DFT results

## Sn2AuInAg2 [P-4m2, No. 115]
SevenNet-l3i5 (machine-learned potential) results
remark: doubtful: it relaxed to a cell whose proportions differ from the given one's by over 8%
V/N: 25 Å^3/atom

## Ru6TiW [P-6m2, No. 187]
HSE06 hybrid DFT results
V/N: 14 Å^3/atom

## RhRbNa2Cl6 [R3, No. 146]
HSE06 hybrid DFT results
V/N: 28 Å^3/atom

## tristrontium diarsenide [P-3m1, No. 164]
WC results
remark: doubtful: it relaxed to a cell whose proportions differ from the given one's by over 8%
V/N: 33 Å^3/atom